First-principles data

iridium (R-3m) by r2SCAN meta-GGA → density of states N(E) averaged over approximately EF ± 0.2 eV 1.008 states/eV per atom, average electron speed at the Fermi level 5.641 10⁵ m/s
CoSbTe (P21/c) by MACE-MPA-0 (machine-learned potential) → polycrystalline shear modulus in the Voigt-Reuss-Hill approximation 58.20 GPa, Young's modulus (Voigt–Reuss–Hill average) 145.7 GPa, ω_max(Γ) of the simulation cell 245.3 cm^-1, polycrystalline Poisson's ratio ν (Hill average) 0.252, vL (polycrystal) 4.668 km/s, transverse wave speed cT in a polycrystalline solid 2.687 km/s
AlCr (Fd-3m) by mBEEF → maximum local spin moment 3.002 μ_B
LaSiZr (P4/nmm), (100) slab, 6.4 Å thick by r2SCAN meta-GGA → density of states N(E) averaged over approximately EF ± 0.2 eV 1.299 states/eV per atom
O4SbV (I41/a) by DFT (PBEsol) → average high-frequency dielectric constant 9.782, n∞ (orientational average) 3.128
Al2Cu3Pt2 (R3m) by HSE06 hybrid DFT → calculated Eg 0.00 eV
hexagonal GaO3Y (P63cm) by HSE06 hybrid DFT → calculated largest gap near EF 4.773 eV, calculated electronic gap between occupied and empty levels 4.773 eV
FeNb2 (I4/mmm) by DFT (PBEsol) → lowest optical phonon frequency at Γ (imaginary shown as negative) 145.8 cm^-1
CaGa2In2 (I4/mmm), (100) slab, 4.6 Å thick by DFT (PBEsol) (remark: doubtful) → density of states N(E) averaged over approximately EF ± 0.2 eV 0.537 states/eV per atom
ZrCoZn (P31m), Mn substituting for Co (9-fold site), 1 in 9 by r2SCAN+rVV10 → density of states N(E) averaged over approximately EF ± 0.4 eV 0.851 states/eV per atom
delafossite silver gallium oxide (R-3m), Sb_Ag center, substituted fraction x = 1/7 by SCAN+rVV10 (remark: doubtful: it includes the strain energy of another functional's geometry) → energy of substitution 0.56 eV
Ge3Nb4Ta (I4/mcm), (100) slab, 10.1 Å thick by r2SCAN+D3(BJ) → density of states N(E) averaged over approximately EF ± 0.2 eV 0.767 states/eV per atom
In2LaPd8 (P-1) by HSE06 hybrid DFT → density of states N(E) averaged over approximately EF ± 0.4 eV 0.317 states/eV per atom
KPb2RbSb2 (Cm) by r2SCAN meta-GGA → V/N 39.6 A^3/atom
Mo3Te8Ti (Cm) by DFT-LDA → density of states N(E) averaged over approximately EF ± 0.4 eV 0.473 states/eV per atom
NiRh2Ti (P4/mmm) by DFT (PBEsol) → density of states N(E) averaged over approximately EF ± 0.4 eV 0.913 states/eV per atom
Pt2Zn4AlSi (P-6m2) by DFT (PBEsol) → V/N 15.1 A^3/atom
ScSb5Se3Te6 (P1) by HSE06+D3(BJ) → calculated largest gap near EF 0.884 eV, calculated electronic gap between occupied and empty levels 0.884 eV
AsSbSe2Y4 (P2/m), W_Sb center, substituted fraction x = 1/4 by HSE06 hybrid DFT → density of states N(E) averaged over approximately EF ± 0.4 eV 0.329 states/eV per atom
AlCo2Mo (P4/mmm), (110) slab, 5.7 Å thick by DFT (PBEsol) → work function Φ 4.71 eV
CrO12TeW2 (P1), V_O^× center (site 10 of 12), 32-site supercell by evGW0@PBEsol → calculated largest gap near EF 3.612 eV, calculated electronic gap between occupied and empty levels 3.612 eV
Mo3NbSe6Te2 (P3m1), V_Se^× center (site 3 of 6), 36 atoms per supercell, pure elements as reference by PET-OMat-S (machine-learned potential) (remark: doubtful: it includes the strain energy of another functional's geometry) → energy of formation 3.06 eV
AsLaP (P21/c), Ge_As center, 25% Ge-doped by HSE06 hybrid DFT → calculated electronic gap between occupied and empty levels 0.000 eV
Mg5P8 (C2/m), Be_Mg center (site 3 of 3), substituted fraction x = 1/20 by HSE06 hybrid DFT (remark: doubtful: it includes the strain energy of another functional's geometry) → energy of substitution 1.98 eV